cubic Ag3PS4 (space group P-43m) (+1.5% biaxial strain in the (111) plane, other dimensions held) was studied in DFT-PBEsol, where its energy relative to the unstrained cell equals 4.059 meV/atom and its mean in-plane stress, positive in tension equals 1.997 GPa.